Computed values

At the r2SCAN meta-GGA level, La2Cu2Si (No. 12) shows a bulk resistivity times mean free path along the axis where the product is largest of 38.6 ×10⁻¹⁶ Ω m² and a spin polarization of the current of 2 %.

According to r2SCAN meta-GGA, VMo2 (No. 63) has a bulk resistivity times mean free path along the axis where the product is largest of 10.6 ×10⁻¹⁶ Ω m².

At the r2SCAN meta-GGA level, ScPd2Ge (No. 63) shows a bulk resistivity times mean free path along the axis where the product is largest of 35.0 ×10⁻¹⁶ Ω m².

According to r2SCAN meta-GGA, Mg2Rh2In3 (No. 12) has a bulk resistivity times mean free path along the axis where the product is largest of 26.8 ×10⁻¹⁶ Ω m².